First-principles data

Sc2Ir2O7 (#227) by DFT-HSE06 => density of states within about 0.4 eV of the Fermi level 0.370 states/eV per atom
Hf2ZrV2Se10 (#12), P_Se (next to 2 Hf and 1 V), x_P = 10% by rVV10 => density of states within about 0.4 eV of the Fermi level 0.456 states/eV per atom, spin polarisation near the Fermi level 44.44 %, net spin moment of the cell 1.152 μB, largest spin moment on one atom 1.177 μB
TiNb2Sn (#131), Sn_Nb⁰, 32-atom supercell by DFT-r2SCAN (remark: doubtful: the average over energy may be far from the value at the Fermi level itself, and can even change the other way) => density of states within about 0.4 eV of the Fermi level 0.988 states/eV per atom
ordered Ge1.5Si2.5C3 (#1), S_C (site 6 of 6), substitution level 1/12 by mBEEF => density of states within about 0.4 eV of the Fermi level 0.131 states/eV per atom
ordered Sn0.4Ge0.3Si0.3 (#8), Bi_Ge (site 1 of 3), substitution level 1/9 by DFT-PBEsol => density of states within about 0.4 eV of the Fermi level 0.206 states/eV per atom
Sr5As3 (#193) by optB88-vdW => density of states within about 0.4 eV of the Fermi level 0.248 states/eV per atom
Sc6PdSi2 (#157), Vac_Sc⁰ (11-fold site), 27-atom supercell by DFT (LDA) => density of states within about 0.4 eV of the Fermi level 1.193 states/eV per atom
In4NAs3 (#38), Vac_As⁰ (site 2 of 2), 32-atom supercell by DFT-r2SCAN => density of states within about 0.4 eV of the Fermi level 0.097 states/eV per atom
LaTa2Ir2 (I4/mmm), neutral La vacancy, 25-atom cell by optB88-vdW => density of states within about 0.4 eV of the Fermi level 0.620 states/eV per atom
Cu2HgGeSe2Te2 (#5) by DFT-PBEsol => density of states within about 0.4 eV of the Fermi level 0.147 states/eV per atom
D022 NbAl3 (#139), Nb_Al⁰ (site 2 of 2), 36-atom supercell by DFT-PBEsol => density of states within about 0.4 eV of the Fermi level 0.300 states/eV per atom
LaYRu2Si2 (P4mm), Sr substituting for La, 25% Sr by vdW-DF-cx => density of states within about 0.4 eV of the Fermi level 0.640 states/eV per atom